Q: What does harmonic transition-state theory on optB88-vdW//rev-vdW-DF2 give for the reaction Al(CH3)2Cl2* + Cu* → Al(CH3)Cl2* + Cu(CH3)* on Al-terminated θ-CuAl2(001) (remark: the same calculation in rev-vdW-DF2 missed its lab check on barriers; the surface itself rearranges)?
A: The log10 of the forward rate constant in s⁻¹ at 200 °C, per site at unit coverages is 2.3, the log10 of the forward rate constant in s⁻¹ at 300 °C, per site at unit coverages is 4.1, the log10 of the forward rate constant in s⁻¹ at 400 °C, per site at unit coverages is 5.4 and the log10 of the reverse rate constant in s⁻¹ at 300 °C, per site at unit coverages is 3.3.

Task: estimate the transition-state theory on r²SCAN+rVV10 (no better than guessing on published processes) result for the initial uptake of SiH2I2 after the inhibitor aniline (100 Pa; a layer with a one-molecule gap in each cell wherever it stays) on bare TiN(100) versus amorphous Si3N4 with 4.3 NH2 and 4.3 NH per nm² (precursor at 10 Pa) (remark: this method missed its lab check on sticking probabilities; first steps on ideal surfaces, not a film's selectivity; one patch of a glass that a learned potential made; the limits are for a further step that takes 1 s or no time; the slab has a lower form; this approach missed its lab check on selectivity; uptake on TiN(100) may be too high).
Answer: lower bound of log10 of the TiN(100)-to-Si3N4 uptake-rate ratio at 250 °C -9.2, lower bound of log10 of the TiN(100)-to-Si3N4 uptake-rate ratio at 400 °C -9.6, lower bound of log10 of the TiN(100)-to-Si3N4 uptake-rate ratio at 550 °C -9.8, upper limit of the base-10 logarithm of the uptake rate on TiN(100) relative to Si3N4 at 250 °C 0.2, upper limit of the base-10 logarithm of the uptake rate on TiN(100) relative to Si3N4 at 400 °C 0.6 and upper limit of the base-10 logarithm of the uptake rate on TiN(100) relative to Si3N4 at 550 °C 1.0

Task: estimate the r²SCAN result for a Ga atom (bonded to 5 O; to 6 O without the defect; 2.13 Å from the defect) at an O vacancy (charge +2; the missing O was bonded to 3 In and 1 Ga; nearest metals Ga at 2.1 Å, In at 2.3 Å, In at 2.4 Å, In at 2.8 Å and Zn at 2.9 Å) in a-In–Ga–Zn–O with cation ratio In:Ga:Zn = 3:2:1 (remark: not checked against measurements; a learned potential made the glass; includes a lasting rearrangement of the glass; without the cell's charged background, about 0.2 eV higher per unit of positive charge; with the core hole its sign may differ).
Answer: Ga 1s BE shift (initial state only) vs. mean Ga BE of the defect-free film -0.25 eV and Ga 1s binding energy shift in the initial-state approximation, relative to the same atom without the defect 0.02 eV

Task: estimate the HSE result for Hf_W+V_Se defect complex in free-standing 2H-WSe2 single layer (remark: not checked against measurements).
Answer: formation energy when neutral (from hcp Hf, bcc W and solid Se) 1.95 eV

Q: What does ωB97X-D3(BJ) give for gaseous MoO2ClBr⁻ (doublet, anion of: bromochlorodioxomolybdenum)?
A: The bond angle ∠(Cl–Mo–O) is 111 degrees and the O–Mo–O angle is 117 degrees.

Task: estimate the PBE0-D3(BJ)//ωB97X-D3(BJ) result for the gas-phase dissociative electron attachment e⁻ + C2F5CH=CH2 → C2F5⁻ + C2H3 (parent molecule: 3,3,4,4,4-pentafluoro-1-butene) (remark: not checked against measurements).
Answer: minimum energy thermochemically required for the reaction at 0 K 2.72 eV

Task: estimate the HSE06 on r²SCAN geometries result for an O atom (bonded to 2 In and 2 Ga; 3.56 Å from the defect) at interstitial H (charge +1; as a hydroxyl; nearest metals In at 2.6 Å, In at 2.8 Å, Ga at 2.8 Å, In at 2.9 Å and Ga at 3.1 Å) in a-In–Ga–Zn–O with cation ratio In:Ga:Zn = 2:1:1 (remark: such values missed their lab check; a learned potential made the glass).
Answer: ¹⁷O quadrupolar coupling constant C_Q -3.19 MHz

Task: estimate the LAK on r²SCAN geometries result for an O atom (bonded to 1 In and 3 Zn; 3.23 Å from the defect) at an O vacancy (charge 0; the missing O was bonded to 2 In and 2 Zn; nearest metals Zn at 1.7 Å, In at 1.8 Å, In at 2.1 Å, Zn at 2.9 Å and Zn at 3.5 Å) in amorphous In-Zn-O with In:Zn = 1:2 (remark: such values missed their lab check; a learned potential made the glass; it may ionize in a larger cell).
Answer: ¹⁷O quadrupolar coupling constant C_Q 1.49 MHz

Task: estimate the HSE result for an In atom (bonded to 3 O at 2.06 to 2.19 Å and 1 N at 2.16 Å; bonded to the added N; 1.0 Å into the amorphous Al2O3 from the interface) at an O vacancy with added N (charge -1; 2.6 Å into the amorphous Al2O3 from the interface) in a stack of amorphous Al2O3 on amorphous InGaZnO4 (remark: one small model of the interface; includes a wider rearrangement of the stack).
Answer: IAO partial charge on In in the ground state 1.28 e

Q: What does detailed balance with unit sticking on RPBE//rev-vdW-DF2 give for C2H2 adsorbed on W(110) (remark: the same calculation in rev-vdW-DF2 missed its lab check on binding energies)?
A: The lg(k_des/s⁻¹) at T = 200 °C is -23.3, the lg(k_des/s⁻¹) at T = 300 °C is -16.2 and the lg(k_des/s⁻¹) at T = 400 °C is -11.3.

Task: estimate the RPBE//rev-vdW-DF2 result for the reaction Mo((CH3)3CN)2(N(CH3)2)* → Mo((CH3)3CN)2* + N(CH3)2* on Si-terminated tetragonal MoSi2(112) (remark: this method puts whole depositions too far uphill).
Answer: surface reaction energy ΔE, each adsorbate in its own cell -0.71 eV

Q: What does HISS give for In on Hf's site next to a vacancy of O in monoclinic HfO2 (space group P21/c) (on the O site with 3 Hf neighbours at a mean 2.08 Å, net spin 1 μB at charge 0 and 0 μB at charge -1) (remark: one charge is never the lowest (negative U); the host also self-traps holes; such values missed their lab check)?
A: The vertical luminescence energy for valence-band hole capture, initial defect charge -1 is 2.36 eV and the E_opt (vertical), hole photoionization to the valence band from charge 0 is 5.58 eV.